- GaAlSbAs (R3m): DFT (r2SCAN) formation enthalpy -0.37 eV/atom
- NbZrS$_2$Te$_2$ (P-6m2): rVV10 formation enthalpy -0.82 eV/atom
- AlB2N2P (Cm): DFT (LDA) formation enthalpy -0.76 eV/atom
- Cs3Bi (Fm-3m): DFT (PBE) formation enthalpy -0.33 eV/atom
- CdPbPCl (P3m1): DFT (LDA) (remark: doubtful: it includes the strain energy of another functional's geometry) formation enthalpy -0.17 eV/atom
- Ta$_3$NbC$_4$ (C2/m): DFT (r2SCAN) formation enthalpy -0.72 eV/atom
- NbMo$_2$VS$_8$ (P-6m2): DFT (LDA) (remark: doubtful: it includes the strain energy of another functional's geometry) formation enthalpy -1.12 eV/atom
- CoRu$_3$Si$_8$ (Pm-3m): DFT (r2SCAN) formation enthalpy -0.29 eV/atom
- Nb$_2$WVO$_8$ (Cmm2): DFT (PBEsol) (remark: not the ground state) formation enthalpy -2.43 eV/atom
- CuInHf2O6 (P4/mmm): DFT (LDA) (remark: doubtful: it includes the strain energy of another functional's geometry) formation enthalpy -2.32 eV/atom
- Hf$_3$Ti$_5$Si$_8$ (Pm): WC formation enthalpy -0.84 eV/atom
- TiSiO4 (F-43m): DFT (PBE) formation enthalpy -2.84 eV/atom
- Zr$_2$SiAs (Pmn2$_1$): DFT (LDA) formation enthalpy -0.97 eV/atom
- Mo3ReSe8 (Pmm2): rev-vdW-DF2 formation enthalpy -0.54 eV/atom
- TiTaNbSi6 (P2): WC (remark: doubtful: it includes the strain energy of another functional's geometry) formation enthalpy -0.61 eV/atom
- CoTiNi$_2$Ge$_4$ (Pm): PET-OMat-S (machine-learned potential) formation enthalpy -0.24 eV/atom